We ran DFT (r2SCAN) on ZnAgSr₂F₈ (P1̄, no. 2) and found that its pressure coefficient of the band gap dE_g/dP is 5.4 meV/GPa, its calculated dE_g/d ln V is -0.26 eV, its calculated direct band gap deformation potential ∂E_g,dir/∂ln V is 2.22 eV, its volume dependence of the magnetic moment, ∂ln m/∂ln V is 0.08 and its hydrostatic bulk modulus is 48.5 GPa.
When SnGaIn₆ (P1̄, no. 2) is calculated with DFT (r2SCAN), the V_zz(Ga) is -5.06 ×10²¹ V/m², the asymmetry parameter of the electric field gradient at Ga is 0.54, the absolute value of the nuclear quadrupole coupling constant of gallium is 20.9 MHz, the highest-frequency Ga NQR line is 11.0 MHz, the V_zz(Sn) is -9.75 ×10²¹ V/m² and the asymmetry parameter of the electric field gradient at Sn is 0.33.
We ran DFT (r2SCAN) on Zn₄CuPd (C2/m, no. 12) and found that its closest Cu–Zn contact distance is 2.58 Å and its closest Pd–Zn contact distance is 2.62 Å.
We ran r2SCAN shifted to the HSE06 gap on α-quartz silicon(IV) oxide and found that its photon energy hν at the 1 per micron onset of direct absorption is 9.24 eV, its calculated excess of the optical onset over the energy gap is 1.46 eV, its photon energy hν at the 10 per micron onset of direct absorption is 9.56 eV, its 589 nm absorption coefficient due to k-conserving transitions is 0.00 per μm and its limiting efficiency of a 0.5-micrometre-thick solar cell based on the direct absorption spectrum is 0.0 %.
We ran DFT (r2SCAN) on zinc(II) sulfate (Pmn2₁, no. 31) and found that its energy above the convex hull is 29 meV/atom, its cohesive energy of the solid is 4.17 eV atom⁻¹ and its density is 4.18 g/cm3. In the lab, ZnSO4 (Pnma) shows a cohesive energy of 2389 kJ/mol (standard enthalpy of atomisation at 298 K). In the lab, ZnSO4 (orthorhombic, Pnma) shows a density of 3.8 g/cm³ (298 K).
When ordered Ti₂Ga₂.₅Al₀.₅ (P4/m, no. 83) is calculated with DFT (r2SCAN), the Fermi-level density of states is 0.52 per eV per atom.
We ran r2SCAN+rVV10 on potassamide (P2₁/m, no. 11) and found that its V_zz(K) is 0.17 ×10²¹ V/m², its asymmetry parameter of the electric field gradient at K is 0.99, its absolute value of the nuclear quadrupole coupling constant of potassium is 0.248 MHz, its highest-frequency K NQR line is 0.143 MHz, its V_zz(N) is -7.73 ×10²¹ V/m² and its asymmetry parameter of the electric field gradient at N is 0.76.
When CmAt₂ (R3m, no. 160) is calculated with r2SCAN+rVV10 shifted to the HSE06 gap, the n(0) is 2.78, the electronic dielectric constant is 7.71, the refractive index n (λ = 589 nm) is 2.97, the long-wavelength birefringence is 0.300, the birefringence at 589 nm is 0.587 and the photon energy hν at the 1 per micron onset of direct absorption is 1.60 eV.